We ran DFT (r2SCAN) on RuLa₃Ge₃(021) in Cmcm and found that its WF is 2.79 eV.
When ZnCd₂Se₃(010) in Cc is calculated with r2SCAN+rVV10, the ionisation energy is 5.99 eV.
We ran DFT (r2SCAN) on Cu₂Pt₃Sr(30-31) in P6/mmm and found that its WF is 4.11 eV.
When V₄Ni₂O₉(012) in P-1 is calculated with DFT (r2SCAN), the surface energy σ is 1.21 J/m2.
We ran r2SCAN+rVV10 on SnHo₂I₂ in R-3m (remark: 4f moments left out) and found that its net magnetic moment μ is 0.00 μB per atom.
We ran hybrid DFT (HSE06) on AlCuTeSe in I2₁2₁2₁ and found that its calculated minimum direct band gap is 1.88 eV, its calculated band gap including spin-orbit coupling is 1.74 eV, its mass density is 4.98 g/cm^3 and its energy relative to competing phases is 24 meV per atom.
We ran hybrid DFT (HSE06) on zircon-type yttrium arsenate in I4₁/amd and found that its calculated minimum direct band gap is 6.10 eV and its calculated band gap including spin-orbit coupling is 6.10 eV.
We ran DFT (r2SCAN) on TiPtZn2 in Fm-3m and found that its highest magnetic moment on any atom is 0.57 μB, its spontaneous magnetization is 0.00 T, its spin polarization ratio at the Fermi energy (absolute value) is 0.00 % and its energy by which FM order is favored over the best competing order is -10 meV per magnetic atom.
When the (001) surface of BiInTa2O8 in P-1 is calculated with DFT (r2SCAN), the surface energy σ is 0.77 J/m2.
When scheelite thorium germanate is calculated with hybrid DFT (HSE06), the calculated minimum direct band gap is 6.12 eV and the calculated band gap including spin-orbit coupling is 6.08 eV.
When AuRh₂Ce in P4/mmm is calculated with DFT (r2SCAN), the enthalpy of formation is -0.70 eV/atom.
When Bi2OsO6 in C2/c is calculated with DFT (r2SCAN), the cell volume per atom is 13.0 A^3/atom.